First-principles data

monoclinic KBiW2O8 in C2/c by DFT-r2SCAN => mass per unit volume 7.46 g/cm³, energy above the convex hull of competing phases -13 meV atom⁻¹, energy of cohesion 5.66 eV per atom; vs experiment: density = 7.51 g/cm³ (single crystal, calculated from the unit cell, X-ray density)
rock-salt SrO in Fm-3m by derived from diffusion Monte Carlo on cohesion (with LDA's fixed nodes) and from the RPA on formation and cohesion (on r2SCAN's orbitals) => RPA underbinding in the cohesive energy 0.20 eV per atom
rhombohedral ZnIn2SnO6 in R3, light: lamp, lifetime: 1, gap: HSE06, bands: semilocal by AMSET (on r2SCAN's bands) => μn in the cell 300.0 cm2/V·s, hole mobility (μh) of the cell's absorber 4.0 cm2/V·s
tetragonal Si2BP in I-42d by r2SCAN+rVV10 => ΔHf -0.21 eV per atom